DFT results

| Compound | Symmetry | System | Theory | Remark | Result |
|---|---|---|---|---|---|
| bare W(110) | - | surface W atom (bonded to 10 W, and to Cl of the adsorbate; level with the adsorbate-free surface's top heavy atom; one of 7 alike) beside reacted SiCl4 (split into ClSi (on W) and 3 × Cl (on W)), coverage 0.88 per nm² | r²SCAN on r²SCAN+rVV10 geometries | other products may be lower | ground-state partial charge on W from Bader analysis 0.16 e; final-state partial charge on W from Bader analysis, including the charge of the core hole -0.42 e; peak-to-peak variation of the initial-state tungsten 4f7/2 shift among like atoms 0.10 eV |
| Mo (molybdenum) | Im-3m, cubic | W(Mo) | r²SCAN | - | net Bader charge of tungsten -0.18 e; magnetic moment on the W atom 0.0 μ_B; relaxation volume 0.3 Å³; closest W-Mo contact 2.73 Å |
| amorphous HfO2 between W(110) electrodes | - | W atom (bonded to 1 O at 2.12 Å and 10 W at 2.61 to 3.29 Å; in the electrode's outer plane) in a stack | r²SCAN | one small model of the interface; the stack has a lower, rebuilt form | Bader partial charge q of tungsten (ground state) 0.25 e |
| 2H-tungsten diselenide | P6_3/mmc, hexagonal | Ta(W), 2H polytype, at the measured lattice, charge -1, atom: W with 6 Se at 2.52 to 2.53 Å, 3.3 Å from the defect | r²SCAN | - | ground-state q_Bader(W) 1.05 e; shift in the QTAIM atomic charge of W from its value in the defect-free crystal -0.03 e |